First-principles data

r2SCAN gives tetragonal tungsten bronze Ba3ZrNb4O15 a conduction-band density-of-states effective mass of 3.1 m₀, a 300 K effective density of conduction-band states NC of 1.4e+20 cm^-3, a splitting between the lowest and second-lowest conduction bands of 0.00 eV, an effective hole mass of 0.69 m₀, a hole DOS mass mdh of 4.3 m₀ and an effective density of states for holes at room temperature of 2.2e+20 cm^-3.